First-principles data

## RuAsSe (P21)
hybrid DFT (HSE06) results
calculated E_g: 1.70 eV